Simulation summary

r2SCAN+rVV10 gives interstitial F in rhombohedral Bi2Se3 (R-3m) a Bader charge of the F atom in charge state +1 of -0.78 e and a Bader charge of the F atom in charge state -1 of -0.79 e.